- MnCo2Sn [Fm-3m], ε_[110] = -1.5%, uniaxial: DFT-r2SCAN lowest optical phonon at the zone centre (negative if imaginary) 205.9 cm⁻¹